Computed values

PBEsol predicts that ordered Be$_{2}$Zr$_{0.5}$Ti$_{0.5}$ [No. 71] has an elastic Debye temperature of 720.1 K.
PBEsol predicts that LiCa$_{2}$NS [No. 123] has an elastic Debye temperature of 566.6 K.
PET-OMAD-S (machine-learned potential) gives Mg$_{2}$VAs$_{3}$ [No. 36] an elastic Debye temperature of 164.5 K.
PET-OMat-S (machine-learned potential) gives ZnHfN2 [I41/amd] an elastic Debye temperature of 445.8 K.
PBEsol predicts that RbAlO$_{2}$ [No. 122] has an elastic Debye temperature of 375.2 K.
PBEsol gives Ga$_{2}$Al$_{4}$N$_{5}$P [No. 156] an elastic Debye temperature of 652.2 K.
PBEsol predicts that LaCuSe$_{2}$ [No. 12] has an elastic Debye temperature of 210.5 K.
HSE06 gives NaLaIn2Cl6 [R3] an elastic Debye temperature of 135.8 K.
PBEsol gives Ti$_{2}$ZnGa [No. 123] an elastic Debye temperature of 409.5 K.
r²SCAN predicts that HfAl$_{2}$ [No. 191] has an elastic Debye temperature of 399.4 K.
PET-MAD-S 1.6+D3(BJ) (machine-learned potential) gives ordered MgSe$_{0.5}$Te$_{0.5}$ [No. 166] an elastic Debye temperature of 340.2 K.
HSE06 predicts that Ru$_{4}$Al$_{3}$Sn [No. 47] has an elastic Debye temperature of 505.0 K.
r²SCAN predicts that GeSi$_{2}$ [No. 119] has an elastic Debye temperature of 525.5 K.
PET-MAD-S 1.6 (machine-learned potential) predicts that ordered AlAs$_{0.25}$Sb$_{0.75}$ [No. 38] has an elastic Debye temperature of 291.9 K.
PET-OMAD-S+D3(BJ) (machine-learned potential) predicts that LaY$_{3}$Se$_{8}$ [No. 8] has an elastic Debye temperature of 199.2 K.
PBEsol gives Mg$_{2}$VO$_{3}$ [No. 12] an elastic Debye temperature of 810.7 K.